Computed values

TiSnTeSSe2, sheet; MACE-MPA-0 (machine-learned potential); mixing energy relative to isostructural TiSnS₂Se₂ and TiSnTe₂Se₂ sheets: 4.868 meV/atom